Crystal & Case & Method & Remark & Result \\
\hline
amorphous In-Ga-O with In:Ga = 1:5 & Ga atom (with a share of the trapped electrons; neighbours O at 1.93, 1.98, 2.03 and 2.31 Å; nearest metal In at 2.86 Å; 1.43 Å from the defect) at an O vacancy (charge 0; the missing O was bonded to 1 In and 2 Ga; nearest metals Ga at 1.4 Å, In at 1.7 Å, Ga at 2.6 Å, Ga at 3.5 Å and Ga at 3.5 Å) & HSE06 on r2SCAN geometries & such values missed their lab check; a learned potential made the glass; includes a lasting rearrangement of the glass & gallium-71 quadrupolar coupling C_Q -24.4 MHz; electric field gradient asymmetry parameter 0.47 \\
amorphous Ga-Zn-O with Ga:Zn = 2:1 & Ga atom (bonded to 4 O; 3.63 Å from the defect) at an O vacancy (charge 0; the missing O was bonded to 2 Ga and 1 Zn; nearest metals Ga at 1.4 Å, Ga at 1.7 Å, Zn at 2.3 Å, Ga at 3.1 Å and Ga at 3.1 Å) & LAK on r2SCAN geometries & such values missed their lab check; a learned potential made the glass & gallium-71 quadrupolar coupling C_Q -17.2 MHz \\
amorphous 2:3:1 indium-gallium-zinc oxide & Ga atom (bonded to 4 O; to 5 O without the defect; 2.35 Å from the defect) at an O vacancy holding two H (charge +2; as one H on metal and a hydroxyl; the missing O was bonded to 2 In and 2 Ga; nearest metals Ga at 1.9 Å, Ga at 2.4 Å, In at 2.5 Å, In at 3.0 Å and In at 3.4 Å) & HSE06 on r2SCAN geometries & such values missed their lab check; a learned potential made the glass & gallium-71 quadrupolar coupling C_Q 13.6 MHz \\
amorphous Ga-Zn-O with Ga:Zn = 1:1 & Ga atom (bonded to 4 O at 1.83 to 1.88 Å) (the higher in coupling of 2 such), quenched, defect-free, sample ID 8 & LAK on r2SCAN geometries & such values missed their lab check; a learned potential made the glass & gallium-71 quadrupolar coupling C_Q 13.3 MHz \\
amorphous Ga-Zn-O with Ga:Zn = 5:1 & Ga atom (bonded to 5 O at 1.82 to 2.20 Å), quenched, defect-free, sample ID 4 & LAK on r2SCAN geometries & such values missed their lab check; a learned potential made the glass & gallium-71 quadrupolar coupling C_Q 24.3 MHz \\
amorphous In-Ga-O with In:Ga = 1:2 & Ga atom (bonded to 5 O; 3.35 Å from the defect) at an O vacancy (charge +2; the missing O was bonded to 1 In and 2 Ga; nearest metals Ga at 2.1 Å, Ga at 2.2 Å, In at 2.9 Å, In at 3.3 Å and Ga at 3.4 Å) & LAK on r2SCAN geometries & such values missed their lab check; a learned potential made the glass & gallium-71 quadrupolar coupling C_Q -29.1 MHz \\
amorphous-phase Ga2O3 & Ga atom (bonded to 5 O at 1.84 to 2.25 Å), quenched, defect-free, sample ID 6 & r2SCAN with semicore states & such values missed their lab check; a learned potential made the glass & gallium-71 quadrupolar coupling C_Q -13.4 MHz \\
amorphous In-Ga-Zn oxide (In:Ga:Zn = 1:3:2) & Ga atom (neighbours O at 1.81, 1.83, 1.91 and 1.95 Å; nearest metal Zn at 2.96 Å; 3.86 Å from the defect) at interstitial H (charge +1; as a hydroxyl; nearest metals Ga at 2.3 Å, Ga at 2.4 Å, Zn at 2.5 Å, Zn at 2.9 Å and Ga at 3.1 Å) & HSE06 on r2SCAN geometries & such values missed their lab check; a learned potential made the glass; includes a lasting rearrangement of the glass; the sign means little, as η is near 1 & gallium-71 quadrupolar coupling C_Q -21.9 MHz; electric field gradient asymmetry parameter 0.95 \\
amorphous 1:4:1 indium-gallium-zinc oxide & Ga atom (bonded to 4 O; 2.58 Å from the defect) at an O vacancy holding two H (charge 0; as two H on metals; the missing O was bonded to 2 Ga and 1 Zn; nearest metals Ga at 1.8 Å, Ga at 2.4 Å, Zn at 2.6 Å, Ga at 3.0 Å and Ga at 3.6 Å) & r2SCAN & such values missed their lab check; a learned potential made the glass; includes a lasting rearrangement of the glass & gallium-71 quadrupolar coupling C_Q 18.1 MHz; electric field gradient asymmetry parameter 0.51 \\
amorphous 3:2:1 indium-gallium-zinc oxide & Ga atom (bonded to 5 O; 2.49 Å from the defect) at interstitial H (charge -1; as a hydroxyl; nearest metals Ga at 2.5 Å, In at 2.7 Å, In at 2.9 Å, In at 2.9 Å and In at 3.0 Å) & LAK on r2SCAN geometries & such values missed their lab check; a learned potential made the glass; it may ionize in a larger cell; metals trap two of the electrons, and in HSE06 such forms are almost never as stable as charge +1; includes a lasting rearrangement of the glass & gallium-71 quadrupolar coupling C_Q -13.1 MHz \\
amorphous 1:3:6 indium-gallium-zinc oxide & Ga atom (bonded to 4 O; 2.69 Å from the defect) at an O vacancy (charge +2; the missing O was bonded to 2 Ga and 1 Zn; nearest metals Ga at 1.8 Å, Zn at 1.9 Å, Ga at 2.7 Å, In at 3.1 Å and Zn at 3.1 Å) & HSE06 on r2SCAN geometries & such values missed their lab check; a learned potential made the glass & gallium-71 quadrupolar coupling C_Q -11.0 MHz \\
amorphous In-Ga-O with In:Ga = 2:1 & Ga atom (neighbours O at 1.86, 1.88, 2.00 and 2.01 Å; H at 1.90 Å; nearest metal In at 3.17 Å; 1.9 Å from the defect) at an O vacancy holding one H (charge +1; as H on metal; the missing O was bonded to 2 In and 1 Ga; nearest metals Ga at 2.0 Å, In at 2.1 Å, In at 2.2 Å, In at 3.4 Å and In at 3.6 Å) & HSE06 on r2SCAN geometries & such values missed their lab check; a learned potential made the glass; includes a lasting rearrangement of the glass; the sign means little, as η is near 1 & gallium-71 quadrupolar coupling C_Q 11.5 MHz; electric field gradient asymmetry parameter 0.94 \\